| Compound | Symmetry | System | Theory | Remark | Result | experiment |
|---|---|---|---|---|---|---|
| ZrTiGe<sub>2</sub>O<sub>8</sub> | I-4 | (001)-plane biaxial strain: +1.2% | GGA-PBEsol | - | energy difference ΔE with respect to the unstrained lattice 4.184 meV/atom; direction-averaged in-plane stress σ<sub>ip</sub> (positive for tension) 5.566 GPa | - |
| PdPb | Cmcm | - | GGA-PBEsol | - | elastic stiffness coefficient c<sub>13</sub> 79.65 GPa; elastic stiffness coefficient c<sub>33</sub> 163.6 GPa; elastic stiffness coefficient c<sub>44</sub> 44.20 GPa; ν (Hill average) 0.381; polycrystalline longitudinal sound velocity 3.316 km/s; polycrystalline shear wave velocity 1.456 km/s | - |
| Co4ZnIn3 | P4/mmm | - | BEEF-vdW | - | volume per atom 14.6 Å3/atom | - |
| Mn<sub>2</sub>SbBi | R-3m | constrained to the Sc<sub>2</sub>SbBi lattice | GGA-PBEsol | - | total magnetic moment per atom 2.00 μB/atom | - |
| Pb<sub>2</sub>Mg<sub>6</sub>Se<sub>4</sub>Te<sub>3</sub>S | Fmm2 | (001)-plane biaxial strain: -3% | HSE | - | calculated electronic band gap 1.94 eV | - |
| GeI4 | C2/c | - | r2SCAN+D3(BJ) | - | electron effective mass 1.49 m_0 | - |
| Cs2Hg2Br2I3Cl | Pm | +1.6% uniaxial strain along [001], other dimensions held | SOGGA | doubtful: the cell may not be fully relaxed | directional harmonic mean hole mass ⟨1/m<sub>h</sub>*⟩⁻¹ 2.017 m_0 | - |
| LaAuO<sub>3</sub> | Ama2 | - | TM | - | calculated smallest valence-to-conduction band gap at the same k-point 1.982 eV | - |
| ZrV<sub>2</sub>N | P4/nmm | - | PET-OMat-S (machine-learned potential) | - | elastic stiffness coefficient c<sub>44</sub> 46.17 GPa; ν (Hill average) 0.327; polycrystalline longitudinal sound velocity 6.681 km/s; polycrystalline shear wave velocity 3.388 km/s; Debye temperature derived from elastic moduli 478.9 K | - |
| Au<sub>3</sub>NbS<sub>3</sub>Se | R3m | - | HSE | - | calculated smallest valence-to-conduction band gap at the same k-point 2.158 eV | - |
| KLaSn<sub>2</sub>O<sub>6</sub> | I-42m | (001)-plane biaxial strain: -2% | r²SCAN | - | unit-cell parameter a 5.558 Å; lattice constant c 8.390 Å; density 6.553 g/cm^3; mean nearest-neighbour distance 2.151 Å; minimum distance from O to its nearest neighbors 2.027 Å; maximum distance from O to its first-shell neighbors 2.098 Å | - |
| L12 Fe<sub>3</sub>Ga | - | under uniaxial strain of +1.5% in the [111] direction, other dimensions fixed | MACE-MPA-0 (machine-learned potential) | - | energy difference ΔE with respect to the unstrained lattice 2.219 meV/atom; longitudinal stress in uniaxial tension (+) or compression (−) 3.797 GPa | - |
| B2 VRu | Pm-3m | at 8 GPa | vdW-DF-cx | - | calculated electronic band gap 0.00 eV | VRu (CsCl type, Pm-3m) at ambient pressure: band gap = 0 eV (a metal, no gap) |
| Ni<sub>2</sub>AgSn | Ama2 | under 8 GPa | HSE | - | calculated electronic band gap 0.00 eV | - |
| ordered SnS<sub>0.5</sub>Se<sub>1.5</sub> | C2/m | C2/m configuration, 39% heteroatomic pairs | rVV10 | - | volume per atom 32.1 Å3/atom | - |
| ZrSn<sub>2</sub>O<sub>6</sub> | P-31m | - | evGW0@PBEsol | - | calculated smallest valence-to-conduction band gap at the same k-point 5.046 eV | - |